First-principles data

An O atom (bonded to 4 In; 3.35 Å from the defect) at an O vacancy holding two H (charge 0; as two H on metals; the missing O was bonded to 4 In; nearest metals In at 2.1 Å, In at 2.2 Å, In at 2.4 Å, In at 2.9 Å and In at 3.9 Å) in non-crystalline In$_{2}$O$_{3}$ was studied in DFT-r2SCAN (remark: such values missed their lab check; a learned potential made the glass; the sign means little, as η is near 1), where its quadrupole coupling C_Q of ¹⁷O equals 2.25 MHz and its field-gradient asymmetry η equals 0.96.